Calculated properties

a-SiO2 with a surface OH coverage of 4.1 per nm², tricarbonyl(cycloheptatriene)molybdenum adsorbed on a full inhibitor layer of acetic acid (bound by AcOH + OH* → C2H3O2* + H2O; 3.4 per nm²), 1.45 nm² periodic slab, gas held at 10 Pa / transition-state theory on optB88-vdW//r²SCAN+rVV10 (remark: not checked against measurements; one patch of a glass that a learned potential made; the slab has a lower form; with estimated vibrations) / common logarithm of the fraction of sites occupied by the intact molecule at equilibrium at 250 °C, disregarding reactions: -5.7
amorphous Al2O3 with 7.2 OH per nm², trimethylgallium adsorbed on a full inhibitor layer of aniline (bound by aniline + OH* → C6H6N* + H2O; 4.5 per nm²), less one molecule per cell,, 1.11 nm² cell, gas at 10 Pa / transition-state theory on r²SCAN+rVV10 (remark: not checked against measurements; one patch of a glass that a learned potential made; the slab has a lower form; with estimated vibrations) / common logarithm of the fraction of sites occupied by the intact molecule at equilibrium at 250 °C, disregarding reactions: -3.8
bare W(110), MoCl5 adsorbed on a full inhibitor layer of C6H6 (bound by C6H6 → C6H5* + ½ H2; 2.7 per nm²), 1.48 nm² cell, gas at 10 Pa / transition-state theory on optB88-vdW//r²SCAN+rVV10 (remark: not checked against measurements; each molecule is taken to wait as the bound ion; it binds more strongly between the inhibitors; the adsorbed precursor is ionized, so this holds only at about one per cell; with estimated vibrations) / common logarithm of the fraction of sites occupied by the intact molecule at equilibrium at 400 °C, disregarding reactions: -1.2
beta-Si3N4 (0001) with 6.0 OH and 6.0 NH groups per nm², tetrakis(ethylmethylamido)hafnium adsorbed, 1.50 nm² periodic slab, gas held at 10 Pa / transition-state theory on rev-vdW-DF2//r²SCAN+rVV10 (remark: not checked against measurements; the slab has a lower form) / common logarithm of the fraction of sites occupied by the intact molecule at equilibrium at 250 °C, disregarding reactions: -7.4
chlorinated monoclinic HfO2(-111), with 2.3 terminal Cl and 6.9 bridging Cl per nm², HfCl4 adsorbed, 1.31 nm² cell, gas at 10 Pa / transition-state theory on r²SCAN+rVV10 (remark: not checked against measurements; includes the strain of a crowded layer) / common logarithm of the fraction of sites occupied by the intact molecule at equilibrium at 250 °C, disregarding reactions: -8.0
bare Ru(0001), (2,4-dimethylpentadienyl)(ethylcyclopentadienyl)ruthenium adsorbed on a full inhibitor layer of butanethiol (bound by BuSH → C4H9S* + ½ H2; 5.7 per nm²), less one molecule per cell,, 1.57 nm² cell, gas at 10 Pa / transition-state theory on optB88-vdW//r²SCAN+rVV10 (remark: not checked against measurements; with estimated vibrations) / common logarithm of the fraction of sites occupied by the intact molecule at equilibrium at 250 °C, disregarding reactions: -7.9
clean TiN (100) facet, bis(ethylcyclopentadienyl)ruthenium adsorbed on a full inhibitor layer of benzenethiol (bound by PhSH → C6H5S* + ½ H2; 2.8 per nm²), 1.78 nm² periodic slab, gas held at 10 Pa / transition-state theory on optB88-vdW//r²SCAN+rVV10 (remark: not checked against measurements; with estimated vibrations) / common logarithm of the fraction of sites occupied by the intact molecule at equilibrium at 250 °C, disregarding reactions: -5.6